HSE06 ΔSCF on r2SCAN+rVV10 geometries gives a C atom (bonded to 2 C and N) of intact adsorbed aniline on amorphous Al₂O₃ bearing 7.2 fluorine atoms per square nanometer (coverage 0.90 × 10¹⁴ cm⁻²) (remark: its lab check passed, but had no case like this; one small patch, and a learned potential made the glass; the surface is metastable, as it has a lower form; a bond of the surface opens) a core-level C 1s binding energy (from the vacuum level of the adsorbate-free surface, calibrated to one measured line) of 292.32 eV.
RPBE ΔSCF on r2SCAN+rVV10 geometries predicts that a C atom (bonded to 3 H and S) of intact adsorbed MeSO3H on adsorbate-free Cu(111) (coverage 1.14 × 10¹⁴ cm⁻²) (remark: its lab check passed, but had no case like this) has a core-level C 1s binding energy (from the Fermi level, calibrated to one measured line) of 285.67 eV.
r2SCAN ΔSCF on r2SCAN+rVV10 geometries predicts that a C atom (in C2H5S; bonded to 2 H, C and S) of the adsorbed product of the step OH* + EtSH → SEt* + H2O on amorphous SiO₂ with 4.1 OH groups/nm² (coverage 0.69 × 10¹⁴ cm⁻²) (remark: its lab check passed, but had no case like this; one small patch, and a learned potential made the glass; the surface is metastable, as it has a lower form; the product may have lower forms) has a core-level C 1s binding energy (from the vacuum level of the adsorbate-free surface, calibrated to one measured line) of 291.19 eV.
HSE06 ΔSCF on r2SCAN+rVV10 geometries predicts that a C atom (bonded to 3 H and Zn) of intact adsorbed ZnMe2 on bare amorphous InGaZnO₄ substrate (coverage 0.86 × 10¹⁴ cm⁻²) (remark: its lab check passed, but had no case like this; one small patch, and a learned potential made the glass; at best metastable, as a reacted form is lower) has a core-level C 1s binding energy (from the vacuum level of the adsorbate-free surface, calibrated to one measured line) of 289.14 eV.